ScPt3Al2 [P4/mmm, #123], on the lattice of ScIr3Al2
functional: HISS
theoretical band gap E_g: 0.00 eV

ordered RuAl0.75In2.25 [P1, #1], +1.2% biaxial strain in the (001) plane
functional: SevenNet-l3i5 (machine-learned potential)
remark: without LO-TO splitting
ω_max(Γ): 334 cm-1

Mg2SeBr2 [P-3m1]
functional: rev-vdW-DF2
ΔE_f: -1.59 eV/atom

SrRuHgH6 [R3m, #160]
functional: OFR2
remark: doubtful
average electron effective mass: 1.99 m_e

Ga2AlPAs2 [Imm2, #44]
functional: r2SCAN
ΔE_f: -0.54 eV/atom

RbSnSb [P3m1]
functional: PET-OMAD-S (machine-learned potential)
bulk modulus B_0: 25 GPa

IrAlCu2 [P4mm, #99]
functional: revTPSS
theoretical band gap E_g: 0.00 eV

Ni3InSn2 [P6/mmm]
functional: SevenNet-l3i5 (machine-learned potential)
lowest q = 0 optical phonon frequency ν_opt (minus sign if imaginary): 39.56 cm-1

CaPtCu2 [R3m]
functional: HSE06
ΔE_f: -0.39 eV/atom

LaYV2O8 [I-4m2, #119]
functional: r2SCAN
average electron effective mass: 1.22 m_e

IrRhZnGa [F-43m, #216], +3% biaxial strain in the (110) plane
functional: r²SCAN+SOC
average DOS within approximately ±0.2 eV of the Fermi level: 0.261 states/eV per atom
⟨v_F⟩: 8.455 10⁵ m/s
strain energy: 26.03 meV/atom
⟨σ_∥⟩ (tension positive): 9.548 GPa

Zr3Nb3C4 [C2, #5]
functional: PBEsol
θ_D^el: 570.5 K